Computed values

1. (100) Ir8Ni3 surface in C2/m, 8.1 Å thick layer: optB88-vdW electron work function 5.15 eV
2. EuVO4, (001)-oriented slab, ~11 Å thick, outermost O replaced by Se: GGA-PBEsol electron work function 4.77 eV
3. Sc2CoSiGe in C2/m, (010) surface, 3.9 Å film: r2SCAN+rVV10 electron work function 3.99 eV
4. (11-20) Ba2CaBiO6 surface in R-3, 9.2 Å thick layer: HISS electron work function 6.90 eV
5. TiMoReS6 in Cm, ultrathin sheet, 2-layer: r2SCAN+rVV10 electron work function 5.62 eV
6. (101) Hf4NiAl surface in P4/mcc, 4.1 Å thick layer: SOGGA electron work function 3.78 eV
7. Cd4SnS4Se in R3m, (11-20) surface, 5.8 Å film: GGA-PBEsol (remark: doubtful: the cell's symmetry or starting geometry may have kept it from a lower structure) electron work function 4.77 eV
8. W2SnTe4Se2, sheet: GGA-PBEsol (remark: doubtful) electron work function 4.86 eV
9. (010) Ti3Ru surface in Cmcm, 4.4 Å thick layer: GGA-PBEsol electron work function 4.27 eV
10. IrRhNi2Al4 in R-3m, (11-20) surface, 8.3 Å film: r²SCAN electron work function 4.94 eV
11. Y2Sb, (001)-oriented slab, thickness: approx. 8 Å: PBEsol+SOC electron work function 2.64 eV
12. Au2AgAl in P4/mmm, (110) surface, 8.7 Å film: HSE electron work function 4.57 eV